DFT results

Formula, Symmetry, Case, measured, Method, Remark, Result
Mg5SSeTe3, R3m, -, -, HISS, -, computed band gap 2.95 eV
TiAg2Al3, Pm, -, -, optPBE-vdW, -, density of states within about 0.2 eV of the Fermi level 0.394 states/eV per atom
La2NiZn, Amm2, -, -, rVV10, -, density of states within about 0.2 eV of the Fermi level 1.073 states/eV per atom; mean Fermi velocity 2.304 10⁵ m/s
Cu3GeN, Pm-3m, -, -, r2SCAN, -, density 7.408 g/cm³; mean distance to the nearest neighbour 2.145 Å; lattice constant a 3.961 Å; mean distance from the Cu site to its 2 nearest neighbours 1.981 Å
SeTeTi3, Cmcm, -, -, r²SCAN+D3(BJ), -, formation energy -0.85 eV per atom
AgInTe2, I-42m, -0.5% biaxial strain in the (110) plane, "unstrained AgInTe2 (I-42d): smallest direct gap 1.12 eV (300 K, absorption)", HSE06, -, computed smallest direct gap 1.733 eV
In5GaAs3P3, P3m1, -, -, PBEsol, -, bulk modulus 62 GPa
CuMoNi2, I-4m2, -, -, PBEsol, -, "resistivity times mean free path, ρλ (mean over directions) 10.05 10⁻¹⁶ Ω m²; resistivity times mean free path, ρλ (in the basal plane) 7.697 10⁻¹⁶ Ω m²; resistivity times mean free path, ρλ (along c) 25.78 10⁻¹⁶ Ω m²; Poisson's ratio (Hill average) 0.373; longitudinal speed of sound in a polycrystal 5.776 km/s; transverse speed of sound in a polycrystal 2.602 km/s"
Fe7Pt2, P-31m, -, -, PBEsol, -, computed band gap 0.00 eV
Al3BP4, Pmm2, -, -, r2SCAN, -, formation energy -0.53 eV per atom
Rb2BaSn2Te4, C2/m, on the lattice of Cs2BaSn2Te4, -, HSE06, -, lowest optical phonon at the zone centre (negative if imaginary) 28.17 cm⁻¹
Cu2NiW, I4/mmm, -, -, SevenNet-0 (machine-learned potential), -, shear modulus (Hill average) 58.24 GPa; Young's modulus (Hill average) 160.1 GPa; elastic constant C11 266.8 GPa; elastic constant C12 199.8 GPa; elastic constant C13 178.9 GPa; elastic constant C33 259.5 GPa
GeTiZr, Pmm2, -, -, SevenNet-0 (machine-learned potential), without LO-TO splitting, highest zone-center phonon 240 cm⁻¹
AlGa2PSb2, Imm2, in the unit cell of Ga2AlPAs2, -, PBEsol, -, computed band gap 0.24 eV
Sc5In3N8, R-3m, -, -, HSE06, -, electron effective mass 0.59 electron masses
GeMg2Si, Amm2, -, -, PBEsol, -, volume 19.0 Å³ per atom
Mn2V, I4/mmm, -, -, MACE-MPA-0 (machine-learned potential), without LO-TO splitting, highest zone-center phonon 275 cm⁻¹
AlGa3N2PSb, Cm, -, -, HISS, doubtful: the cell isn't fully relaxed, volume 16.5 Å³ per atom
Ca4Fe, Pm-3m, -, -, PET-OMat-S (machine-learned potential), -, shear modulus (Hill average) 15.57 GPa; Young's modulus (Hill average) 38.06 GPa; elastic constant C11 54.72 GPa; elastic constant C12 6.90 GPa; elastic constant C44 11.60 GPa; Poisson's ratio (Hill average) 0.222
Ba4CuO6Zn, C2/m, -, -, HSE06, -, formation energy -2.08 eV per atom
Au2Zn4GeSi, P-6m2, -, -, r²SCAN+D3(BJ), doubtful, density of states within about 0.2 eV of the Fermi level 0.419 states/eV per atom
CuSnTa, P6_3/mmc, -, -, r2SCAN, -, "density of states within about 0.2 eV of the Fermi level 0.788 states/eV per atom; Drude plasma energy (mean over directions) 3.846 eV; Drude plasma energy (in the basal plane) 3.412 eV; Drude plasma energy (along c) 4.594 eV; resistivity times mean free path, ρλ (mean over directions) 13.07 10⁻¹⁶ Ω m²; resistivity times mean free path, ρλ (in the basal plane) 14.47 10⁻¹⁶ Ω m²"
ClHPbSe, C2/m, "+3% biaxial strain parallel to (001), zero out-of-plane strain", -, rVV10, -, lowest optical phonon at the zone centre (negative if imaginary) 27.68 cm⁻¹
Ti, P6/mmm, +1.2% uniaxial strain along [1-100], -, r2SCAN, -, lowest optical phonon at the zone centre (negative if imaginary) 140.0 cm⁻¹